{"formula": "α-vanadia", "sg": "Pmmn", "case": "point defect F(O), 4e (0.25, 0.1, 0.49), under optimal growth conditions for forming this defect", "xc": "r²SCAN+rVV10 with HSE06 band edges", "charge-state +1 formation energy (EF at the VB maximum) [eV]": -2.02, "charge-state 0 formation energy (EF at the VB maximum) [eV]": 0.39}